The Cd_{Al} defect (site 2 of 4) in ScHf₃Al₈ (Cm, no. 8) (1 in 24) was studied in DFT (PBEsol), where its mean density of states in a window of roughly ±0.4 eV centred on E_F equals 0.382 states/eV per atom.
The (001) surface of AuAsTe (C2/m) (13.1 Å film) was studied in mTASK, where its ionization potential equals 4.3 eV.
The Pt_{Ca} defect in K2NiF4-type Ca₂SiO₄ (I4/mmm, no. 139) (1 in 10) was studied in DFT (r2SCAN), where its net μ_spin per cell equals 1.999 μ_B and its largest single-site spin moment (m_max) equals 1.364 μ_B.
The Ge_{P} defect in H₃Sn₂PCO₃Cl₂ (P1̄, no. 2) (1 in 4) was studied in hybrid DFT (HSE06), where its calculated max. energy gap near E_F equals 2.908 eV, its calculated occupied-unoccupied gap equals 1.150 eV, its net μ_spin per cell equals 1 μ_B and its largest single-site spin moment (m_max) equals 0.198 μ_B.
The Ti_{Si} defect in ilmenite-type MgSiO₃ (1 in 14) was studied in DFT (r2SCAN), where its a-axis lattice constant equals 4.757 Å, its lattice constant c equals 13.58 Å, its average distance from the dopant site to its 6 nearest neighbors equals 1.937 Å and its relative change in mean atomic volume equals 1.244 %.
A (010) slab of SrAu₂SiSe₄ (I222, no. 23) (19.3 Å film) was studied in HISS, where its calculated band gap equals 2.3 eV.
A (100) slab of ZrTa₂N (P4/nmm, no. 129) (4.9 Å film) was studied in BEEF-vdW, where its E_vac − E_F equals 3.6 eV.
A (110) slab of Hf₂ZrIrN (Cmcm, no. 63) (9.3 Å film) was studied in r²SCAN+rVV10+SOC (remark: doubtful: it includes the strain energy of another functional's geometry), where its surface energy equals 2.5 J/m2.